r²SCAN run on SrYGe3 (space group Cmcm) finished: mean Bader basin volume (Sr) = 19.8 Å³, mean Bader basin volume (Y) = 17.2 Å³, mean Bader basin volume (Ge) = 28.6 Å³
r²SCAN run on orthorhombic Ca2VN3 (space group Cmce, No. 64) finished: mean Bader basin volume (Ca) = 12.6 Å³, mean Bader basin volume (V) = 7.8 Å³, mean Bader basin volume (N) = 17.1 Å³
r²SCAN run on monoclinic Sr2MgIn3 (space group Cm, No. 8) finished: mean Bader basin volume (Sr) = 22.2 Å³, mean Bader basin volume (Mg) = 11.8 Å³, mean Bader basin volume (In) = 41.5 Å³
r²SCAN run on Mg5Ga2 (space group C2/c) finished: mean Bader basin volume (Mg) = 9.0 Å³, mean Bader basin volume (Ga) = 50.8 Å³
r²SCAN run on trigonal RbYMo2O8 (space group P-3m1, No. 164) finished: mean Bader basin volume (Rb) = 26.7 Å³, mean Bader basin volume (Y) = 12.7 Å³, mean Bader basin volume (Mo) = 11.6 Å³, mean Bader basin volume (O) = 20.0 Å³
r²SCAN run on CaYCuSe3 (space group Cmcm) finished: mean Bader basin volume (Ca) = 14.5 Å³, mean Bader basin volume (Y) = 14.8 Å³, mean Bader basin volume (Cu) = 14.4 Å³, mean Bader basin volume (Se) = 32.0 Å³
r²SCAN run on orthorhombic Mg2Pd2InGa (space group Pmc21, No. 26) finished: mean Bader basin volume (Mg) = 6.5 Å³, mean Bader basin volume (Pd) = 27.4 Å³, mean Bader basin volume (In) = 20.1 Å³, mean Bader basin volume (Ga) = 18.3 Å³
r²SCAN run on tetragonal GdTcRhSi2 (space group I-4m2, No. 119) finished: mean Bader basin volume (Gd) = 16.8 Å³, mean Bader basin volume (Tc) = 19.0 Å³, mean Bader basin volume (Rh) = 19.4 Å³, mean Bader basin volume (Si) = 14.8 Å³
r²SCAN+rVV10 run on orthorhombic Ag2PbGeSe4 (space group I222, No. 23) finished: mean Bader basin volume (Ag) = 21.4 Å³, mean Bader basin volume (Pb) = 26.0 Å³, mean Bader basin volume (Ge) = 14.9 Å³, mean Bader basin volume (Se) = 28.7 Å³
r²SCAN+U run on triclinic V2O3F3 (space group P1, No. 1) finished: mean Bader basin volume (V) = 6.7 Å³, mean Bader basin volume (O) = 14.7 Å³, mean Bader basin volume (F) = 13.7 Å³
r²SCAN run on hexagonal Sc3Pd2In3 (space group P-62m, No. 189) finished: mean Bader basin volume (Sc) = 11.6 Å³, mean Bader basin volume (Pd) = 24.4 Å³, mean Bader basin volume (In) = 26.2 Å³
r²SCAN+rVV10 run on hexagonal RbMn3Sb5 (space group P6/mmm, No. 191) finished: mean Bader basin volume (Rb) = 29.0 Å³, mean Bader basin volume (Mn) = 12.3 Å³, mean Bader basin volume (Sb) = 33.7 Å³